At the r2SCAN+U level, TiO2-II (010) (on: cation) shows an adsorption energy of H2O at a cation site of -1.15 eV, an adsorption energy of NH3 at a cation site of -1.21 eV and a ΔΔE_ads(H2O − NH3) at a metal/metalloid ion site of 0.06 eV.

At the r²SCAN level, cubic La3Se4 (lanthanum selenide) (space group I-43d, cubic) shows a modulus of rigidity of 23 GPa and a Young's modulus (Y) of 62 GPa.